We ran r²SCAN on CaGa4Al2 in Cmcm and found that its intraband plasma frequency is 4.61 eV, its RMS Fermi velocity is 7.35 ×10⁵ m/s, its ρλ is 18.7 ×10⁻¹⁶ Ω m², its min. plasma freq. is 2.62 eV, its maximum plasma frequency is 5.61 eV and its best-axis ρλ is 13.6 ×10⁻¹⁶ Ω m².